| Formula | Symmetry | Case | Method | a [Å] | Mass per unit volume [g/cm^3] | Average nearest-neighbour interatomic distance [Å] | Shortest center-to-vertex distance in the O coordination polyhedron [Å] | Longest O–neighbour distance in the first coordination sphere [Å] | Change in cell volume [%] |
|---|---|---|---|---|---|---|---|---|---|
| sodium lanthanum titanate (NaLaTi2O6) | #225 | at 1.5 GPa | r2SCAN | 7.730 | 5.084 | 2.093 | 1.933 | 1.933 | -0.743 |